orthorhombic Ge2 Mn1 Se1 Te2 in Immm
functional: PET-OMat-S (machine-learned potential)
remark: not the ground state
bulk modulus: 50 GPa

cubic Mg6 O8 Sn1 in Fm-3m
functional: MACE-MPA-0 (machine-learned potential)
bulk modulus: 128 GPa

Lu3NbO7 in Pnma
functional: DFT-PBEsol
bulk modulus: 146 GPa

monoclinic Ag1 Cu2 Sn4 in C2/m
functional: DFT-PBEsol
bulk modulus: 77 GPa

orthorhombic ordered In0.4Ga0.6P in Imm2
functional: MACE-MPA-0 (machine-learned potential)
bulk modulus: 74 GPa

trigonal Ga6 Hf10 N1 in P-31m
functional: PET-MAD-S 1.6 (machine-learned potential)
bulk modulus: 113 GPa

V6RhPd in Pm-3
functional: DFT-r2SCAN
bulk modulus: 223 GPa

trigonal C2 Pb2 Ta3 Ti1 in P3m1
functional: DFT-HSE06
bulk modulus: 158 GPa